Computed values

| compound | symmetry | case | functional | DOS near E_F (about ±0.4 eV) [states/eV per atom] |
|---|---|---|---|---|
| Ta4NbVN6 | P-6, No. 174 | external pressure of 7.5 GPa | r²SCAN | 0.158 |
| TaSiCSn | P3m1, No. 156 | external pressure of 15 GPa | WC | 0.650 |